Calculated properties

r2SCAN+rVV10 predicts that a film of Co(111) (Fm$\bar{3}$m) on Mg$_2$Ge(111) (Fm$\bar{3}$m) (remark: this method failed a lab check: work of separation) has a work of separation of 1.91 J/m². r2SCAN+rVV10 predicts that Pm-3m NiAl(110) on R-3m NaHF2(01-12) has a shortest distance across of 1.92 Å and an interface dipole of 1.32 eV. r2SCAN+rVV10 with HSE06 band edges gives AlOCl on Mo0.5W0.5S2 (remark: this method failed a lab check: barrier for holes) a hole barrier from the lower sheet into the upper of 2.83 eV. r2SCAN+rVV10 with HSE06 band edges gives CaMnO$_3$(100) (Pnma) on HfO$_2$(110) (Fm$\bar{3}$m) a valence offset (film less substrate) of -0.294 eV and a conduction offset (film less substrate) of -3.82 eV.